DFT results

3C-silicon carbide (space group No. 216), tungsten on the carbon site (W_C), charge +4, W relaxed off the site, like an interstitial beside a vacancy, no free-carrier scattering, 1e20 defects/cm³ | PBEsol (partly with r2SCAN force constants) + T-matrix and Boltzmann transport (remark: the same calculation in r2SCAN missed its lab check on dopants that give free carriers; the defect's scattering is probably a little low; may not be converged in the phonon mesh) | lattice thermal conductivity κ_L at 200 K: 111 W/m·K | lattice thermal conductivity κ_L at 400 K: 80.6 W/m·K | lattice thermal conductivity κ_L at 600 K: 65.5 W/m·K
β-gallium oxide, germanium on the gallium site (Ge_Ga), tetrahedral Ga site, charge +1, no free-carrier scattering, 1e20 defects/cm³, averaged over directions | HSE06 (partly with r2SCAN force constants) + T-matrix and Boltzmann transport (remark: the same calculation in r2SCAN missed its lab check on dopants that give free carriers; the defect's scattering is probably a little low) | lattice thermal conductivity κ_L at 200 K: 26.1 W/m·K | lattice thermal conductivity κ_L at 400 K: 11.4 W/m·K | lattice thermal conductivity κ_L at 600 K: 7.42 W/m·K
zinc-blende GeSi (space group F-43m), interstitial W, ordered model, neutral, 1e20 defects/cm³ | r2SCAN + T-matrix and Boltzmann transport (remark: this method missed its lab check; the real, disordered material conducts heat much less well) | lattice thermal conductivity κ_L at 200 K: 44.1 W/m·K | lattice thermal conductivity κ_L at 400 K: 27.1 W/m·K | lattice thermal conductivity κ_L at 600 K: 21.2 W/m·K
silicon, tellurium at a substitutional site (Te_Si), charge +2, no free-carrier scattering, 1e20 defects/cm³ | r2SCAN + T-matrix and Boltzmann transport (remark: this method missed its lab check on dopants that give free carriers) | lattice thermal conductivity κ_L at 200 K: 95.5 W/m·K | lattice thermal conductivity κ_L at 400 K: 55.7 W/m·K | lattice thermal conductivity κ_L at 600 K: 40.1 W/m·K
aluminum nitride, lithium interstitial (Li_i), charge +1, no free-carrier scattering, 1e20 defects/cm³, averaged over directions | HSE06 (partly with r2SCAN force constants) + T-matrix and Boltzmann transport (remark: the same calculation in r2SCAN missed its lab check on dopants that give free carriers; the defect's scattering is probably a little low) | lattice thermal conductivity κ_L at 200 K: 434 W/m·K | lattice thermal conductivity κ_L at 400 K: 169 W/m·K | lattice thermal conductivity κ_L at 600 K: 108 W/m·K
gallium arsenide, tungsten interstitial (W_i), neutral, 1e20 defects/cm³ | HSE06 (partly with r2SCAN force constants) + T-matrix and Boltzmann transport (remark: the same calculation in r2SCAN missed its lab check; from a small supercell, whose images affect the defect strongly) | lattice thermal conductivity κ_L at 200 K: 25.1 W/m·K | lattice thermal conductivity κ_L at 400 K: 15.5 W/m·K | lattice thermal conductivity κ_L at 600 K: 11.5 W/m·K
indium arsenide, silicon on the arsenic site (Si_As), charge -1, no free-carrier scattering, 1e20 defects/cm³ | HSE06 (partly with r2SCAN force constants) + T-matrix and Boltzmann transport (remark: the same calculation in r2SCAN missed its lab check on dopants that give free carriers; the defect's scattering is probably a little low) | lattice thermal conductivity κ_L at 200 K: 36.6 W/m·K | lattice thermal conductivity κ_L at 400 K: 17.1 W/m·K | lattice thermal conductivity κ_L at 600 K: 10.7 W/m·K
zinc-blende AlAs (space group F-43m), B on Al's site, neutral, 1e20 defects/cm³ | PBEsol (partly with r2SCAN force constants) + T-matrix and Boltzmann transport (remark: the same calculation in r2SCAN missed its lab check) | lattice thermal conductivity κ_L at 200 K: 66.3 W/m·K | lattice thermal conductivity κ_L at 400 K: 33.8 W/m·K | lattice thermal conductivity κ_L at 600 K: 22.3 W/m·K
carbon (space group No. 227), lithium at a substitutional site (Li_C), neutral, 3 unpaired electrons, 1e20 defects/cm³ | r2SCAN + T-matrix and Boltzmann transport (remark: this method missed its lab check; leaves out scattering by the defect's spin or reorientation; rough, as an atom is too loosely held to be harmonic) | lattice thermal conductivity κ_L at 200 K: 648 W/m·K | lattice thermal conductivity κ_L at 400 K: 500 W/m·K | lattice thermal conductivity κ_L at 600 K: 431 W/m·K
rutile tin dioxide (space group No. 136), vacant O lattice site, charge +2, no free-carrier scattering, 1e20 defects/cm³, averaged over directions | HSE06 (partly with r2SCAN force constants) + T-matrix and Boltzmann transport (remark: the same calculation in r2SCAN missed its lab check on dopants that give free carriers; the defect's scattering is probably a little low; a lower structure may have been missed; this charge state may not be the stable one) | lattice thermal conductivity κ_L at 200 K: 50.6 W/m·K | lattice thermal conductivity κ_L at 400 K: 26.4 W/m·K | lattice thermal conductivity κ_L at 600 K: 17.9 W/m·K
cubic boron arsenide, antimony on the boron site (Sb_B), neutral, 1e20 defects/cm³ | r2SCAN + T-matrix and Boltzmann transport (remark: this method missed its lab check; rough, as its electronic state depends on the k-points; rough, as an atom is too loosely held to be harmonic) | lattice thermal conductivity κ_L at 200 K: 97.5 W/m·K | lattice thermal conductivity κ_L at 400 K: 81.0 W/m·K | lattice thermal conductivity κ_L at 600 K: 70.9 W/m·K
zinc blende boron phosphide, lithium interstitial (Li_i), charge +1, no free-carrier scattering, 1e20 defects/cm³ | HSE06 (partly with r2SCAN force constants) + T-matrix and Boltzmann transport (remark: the same calculation in r2SCAN missed its lab check on dopants that give free carriers) | lattice thermal conductivity κ_L at 200 K: 719 W/m·K | lattice thermal conductivity κ_L at 400 K: 288 W/m·K | lattice thermal conductivity κ_L at 600 K: 184 W/m·K